Calculated properties

We ran HSE06-D3(BJ)//r2SCAN+rVV10 on the reaction Sn-O-H* + GaMe3 → Sn-O-GaMe2* + CH4 (next cycle's ligand exchange; following O-H* + SnCl4 → O-SnCl3* + HCl and then O-SnCl3* + H2O → O-SnCl2(OH)* + HCl and then O-SnCl2(OH)* + H2O → O-SnCl(OH)2* + HCl and then O-SnCl(OH)2* + H2O → O-Sn(OH)3* + HCl; the grafted Sn is bonded to one O and one OH of the surface) on α-cristobalite SiO<sub>2</sub>(101) surface with 4.9 single silanol groups/nm² (1.63 nm² cell) (remark: not checked against measurements; the starting surface has a lower form) and found that its pre-reaction adsorption energy (negative = energetically favorable) is -0.94 eV, its reaction energy from separated reactants to separated products is -1.57 eV, its reaction energy from isolated reactants to adsorbed products (before desorption) is -1.77 eV and its energy cost of releasing the product molecule from the surface into the gas phase is 0.20 eV.